Simulation summary

Crystal	Symmetry	System	Method	Remark	Length of the most stretched Ru–Ru bond at 10.5% shear strain [Å]	Length of the most stretched Ru–Ru bond at 14% shear strain [Å]	Length of the most stretched Ru–Ru bond at 17.5% shear strain [Å]	Length of the most stretched Ru–Ru bond at 21% shear strain [Å]	Length of the most stretched Ru–Ru bond at 24.5% shear strain [Å]
ruthenium metal (Ru)	Fm-3m	sheared along [11-2] on the (111) plane with hydrostatic pressure held at 4 GPa, remaining stresses relaxed, stress and strain referenced to the hydrostatically compressed crystal	r²SCAN	past the first instability in r2SCAN	2.799	2.850	2.905	2.959	3.016